First-principles data

MACE-MPA-0 (machine-learned potential) run on Cd2SnO4 (cadmium stannate) in Pbam, biaxially strained by +2.4% in the (100) plane, cell otherwise fixed finished: lowest optical phonon at the zone centre (negative if imaginary) = 56.47 cm⁻¹